Calculated properties

[DFT-PBEsol] LiCaCoH6 [F-43m, No. 216], under biaxial strain of -2% in the (110) plane: ε(0) = 10.9
[DFT-r2SCAN] NaCaAsO4 [I-4, No. 82]: ε(0) = 5.0
[DFT-PBEsol] ScSbS2 [P1, No. 1] (remark: doubtful): ε(0) = 21.5
[r2SCAN+D3(BJ)] Cs2NaGaH6 [Fm-3m, No. 225], in the Cs2NaInH6 lattice: ε(0) = 13.4
[DFT-r2SCAN] MgSc2SnO6 [R3, No. 146], pressurized to 8 GPa: ε(0) = 12.7
[DFT-PBEsol] Na2LiTlI4 [Cmmm, No. 65], under biaxial strain of +0.5% in the (010) plane: ε(0) = 13.3
[DFT-PBEsol] Mg5SSeTe3 [R3m]: ε(0) = 7.9
[DFT-r2SCAN] Sc2CdO4 [R3m, No. 160]: ε(0) = 19.1
[DFT-PBEsol] InAl3P2Sb2 [Cm] (remark: doubtful): ε(0) = 13.5
[DFT-PBEsol] In2PbI4 [C2/m, No. 12]: ε(0) = 17.0
[DFT-r2SCAN] MgGa2Se3Te [P1, No. 1], uniaxially strained by +1.5% along [010]: ε(0) = 9.2
[DFT-r2SCAN] wurtzite BSb (remark: doubtful): ε(0) = 11.1
[DFT-r2SCAN] SrMg5P4 [P-3m1, No. 164]: ε(0) = 17.0
[r2SCAN+D4] hexagonal InGaO3 [P63/mmc], +1.5% shear strain between [0001] and [11-20]: ε(0) = 11.6
[DFT-r2SCAN] CaMg7O8 [P3m1]: ε(0) = 6.1
[DFT-PBEsol] Sr4TeSe3 [P4/mmm]: ε(0) = 12.2
[DFT-PBEsol] K3InP2 [Ibam, No. 72] (remark: doubtful): ε(0) = 14.2
[DFT-r2SCAN] InGaAl3P5 [Imm2, No. 44]: ε(0) = 10.5
[DFT-PBEsol] Mg3ZnO2S2 [C2, No. 5]: ε(0) = 8.2
[DFT-r2SCAN] Sr2OI2 [Ibam]: ε(0) = 10.1
[r2SCAN+D3(BJ)] Ba2GaTaO6 [Fm-3m]: ε(0) = 26.5
[DFT-PBEsol] Al2CS [I-42d, No. 122]: ε(0) = 10.7
[DFT-r2SCAN] Rb2CAs2 [C2/m]: ε(0) = 6.8
[DFT-PBEsol] Cu3VSe3Te [R3m, No. 160] (remark: doubtful): ε(0) = 10.3